DFT results

crystal & case & functional & remark & binding energy (positive if bound) relative to interstitial H 7.1 Å into the InAs (Fermi level at the VBM of InAs) [eV] & binding energy (positive if bound) relative to interstitial H 7.1 Å into the InAs (Fermi level at mid-gap of InAs) [eV] & binding energy (positive if bound) relative to interstitial H 7.1 Å into the InAs (Fermi level at the CBM of InAs) [eV] \\
\hline
In dangling bond (backed by two As and one O) with added H near the interface of HfO2 on In-terminated InAs(001) & depth 0.2 Å in InAs from interface 1, upper cation-terminated InAs(001)/HfO₂ interface & r2SCAN & one site in one model; a lower structure may be missing; not checked against measurements & 0.20 & 0.20 & 0.20 \\